{"compound": "Ge2HfNi2 (100) surface", "space_group": "I4/mmm, #139", "system": "7.6 Å film", "method": "WC", "DOS within ~0.2 eV of EF [states/eV per atom]": 0.917}
{"compound": "CuIrMg4", "space_group": "P4/mmm, #123", "method": "hybrid DFT (HSE06)", "DOS within ~0.2 eV of EF [states/eV per atom]": 0.243}
{"compound": "Ir8Cu", "space_group": "I4/mmm", "system": "(100) surface, 8.1 Å film", "method": "DFT (r2SCAN)", "DOS within ~0.2 eV of EF [states/eV per atom]": 1.218}
{"compound": "ordered Ta0.5Nb0.5Mo", "space_group": "Cmm2, #35", "method": "DFT-LDA", "DOS within ~0.2 eV of EF [states/eV per atom]": 0.686, "mean magnitude of the group velocity on the Fermi surface [10⁵ m/s]": 5.923}
{"compound": "AgPt5 (110) surface", "space_group": "P4/mmm, #123", "system": "7.8 Å film", "method": "hybrid DFT (HSE06)", "remark": "doubtful", "DOS within ~0.2 eV of EF [states/eV per atom]": 0.817}
{"compound": "ordered W1.5Mo1.5Al (10-10) surface", "space_group": "R32, #155", "system": "6.0 Å film", "method": "DFT-LDA", "DOS within ~0.2 eV of EF [states/eV per atom]": 1.000}
{"compound": "Co3Fe5Pd2 (110) surface", "space_group": "P4/mmm, #123", "system": "7.7 Å film", "method": "hybrid DFT (HSE06)", "DOS within ~0.2 eV of EF [states/eV per atom]": 0.180, "largest local magnetic moment (spin contribution) [μ_B]": 3.541}
{"compound": "Pt5Sc2Zn", "system": "film with its surfaces parallel to the (100) planes, about 8 Å thick (on the ordered crystal's own axes), with Ir for the outermost Pt", "method": "DFT (r2SCAN)", "DOS within ~0.2 eV of EF [states/eV per atom]": 0.484}
{"compound": "Pd2V (100) surface", "space_group": "Immm, #71", "system": "9.4 Å film", "method": "DFT (PBEsol)", "DOS within ~0.2 eV of EF [states/eV per atom]": 1.169}
{"compound": "AuBi (010) surface", "space_group": "Fddd, #70", "system": "9.1 Å film", "method": "hybrid DFT (HSE06)", "remark": "doubtful", "DOS within ~0.2 eV of EF [states/eV per atom]": 0.410}
{"compound": "Se2SnTe2Ti", "space_group": "P2/m, #10", "system": "freestanding sheet, 2 layers", "method": "r2SCAN-L", "remark": "doubtful: the k-mesh, or the interpolation on it, may be too coarse", "DOS within ~0.2 eV of EF [states/eV per atom]": 0.306}
{"compound": "FeLa", "space_group": "R-3m, #166", "method": "HSEsol", "DOS within ~0.2 eV of EF [states/eV per atom]": 0.764, "spin polarisation in the vicinity of the Fermi level [%]": -16.89}